Calculated properties

m-Hf0.5Zr0.5O2 (110) slab in vacuum (P21/c, 10 cation layers), Hf/Zr/Hf/Zr plane sequence, bare faces by r2SCAN+rVV10 (remark: not checked against measurements) → surface excess stress parallel to the cell edge of length 5.27 Å (positive values indicate tension) -2.53 N/m, diagonal component of the surface stress tensor perpendicular to the 5.27 Å lattice vector (tension taken as positive) 1.52 N/m, surface shear stress magnitude along the 5.27 Å cell vector 0.23 N/m